Calculated properties

| crystal | system | theory | remark | log₁₀ k (T = 200 °C, k in s⁻¹) | log₁₀ k (T = 300 °C, k in s⁻¹) | log₁₀ k (T = 400 °C, k in s⁻¹) |
|---|---|---|---|---|---|---|
| inward migration of H at the mixed Si/Ti-terminated (131) surface of C54-TiSi₂ | axes a < b < c, 1.4 H atoms/nm², from its most stable site on the surface to that up to 2.15 Å deep, no tunneling | r2SCAN+rVV10 + harmonic transition-state theory on rescaled rev-vdW-DF2 geometries and vibrations | not checked against measurements | 3.7 | 5.3 | 6.5 |